amorphous InGaZnO4 of low density (4.75 g/cm³), O atom (neighbours Ga at 1.82 Å (which has 4 O), Ga at 1.85 Å (4 O), In at 2.15 Å (5 O); 3.75 Å from the defect) at an O vacancy (charge +2; the missing O was bonded to 1 In, 1 Ga and 2 Zn; nearest metals Zn at 1.9 Å, Ga at 2.2 Å, In at 2.6 Å, Zn at 2.7 Å and Zn at 3.0 Å) / r2SCAN with half a core hole (remark: such values missed their lab check; a learned potential made the glass; includes a lasting rearrangement of the glass) / shift of the onset of the O K-edge absorption (relative to the same atom without the defect) -0.53 eV / shift of the centroid of the O K-edge absorption (relative to the same atom without the defect) 0.37 eV
amorphous In-Ga-Zn-O (In:Ga:Zn = 1:4:1), O atom (neighbours Ga at 1.79 Å (which has 4 O), Ga at 1.84 Å (4 O), Ga at 1.93 Å (5 O); 2.23 Å from the defect) at an O vacancy (charge +2; the missing O was bonded to 3 Ga; nearest metals Ga at 2.4 Å, Ga at 2.7 Å, Ga at 2.9 Å, Ga at 3.3 Å and Ga at 3.5 Å) / LAK with a full core hole on r2SCAN geometries (remark: such values missed their lab check; a learned potential made the glass) / shift of the onset of the O K-edge absorption (relative to the same atom without the defect) 0.33 eV / shift of the centroid of the O K-edge absorption (relative to the same atom without the defect) 0.09 eV